We ran r2SCAN on the (1-12) surface plane of Ni2 O9 V4 (P-1) and found that its work function φ is 4.39 eV.

When the (20-21) surface of hcp Hf (P63/mmc) is calculated with r2SCAN, the specific surface energy is 2.05 J m-2.

We ran r2SCAN+rVV10 on the (111) surface plane of cesium silver antimony chloride double perovskite and found that its IP is 5.19 eV.

When Th6Mn23-type Hf6Co23 is calculated with r2SCAN, the site magnetic moment (max.) is 2.15 μB, the μ0M is 1.05 T, the absolute spin polarisation at the Fermi level is 29 % and the ferromagnetic stabilization energy relative to the lowest competing magnetic order is 53 meV per magnetic atom. Experiment gives it a saturation moment per atom of 0.523 μB (Th6Mn23 type).

When the (130) surface of YCoAl2 (Cmcm) (no spin) is calculated with r2SCAN, the specific surface energy is 1.51 J m-2.

When ThB12 (Fm-3m) is calculated with r2SCAN, the elongation of the equilibrium morphology is 1, the ECS flatness is 1, the average surface energy γ_avg of the Wulff particle is 2.71 J m-2, the formation energy E_f of 5 nm NPs is -0.084 eV/atom, the sphericity Ψ of the equilibrium particle shape is 0.99 and the relative area of the {100} form in the equilibrium morphology is 0.0 %.

We ran r2SCAN on a dilute Sn solute in WRu3 (P63/mmc) and found that its solution energy of Sn is 0.18 eV, its enthalpy of solution of Sn at saturation is 0.38 eV and its change in supercell volume due to one Sn atom is 5.9 Å³.

We ran r2SCAN+U on Mg2 Mn1 O6 W1 (R3) and found that its formation enthalpy is -2.56 eV/atom.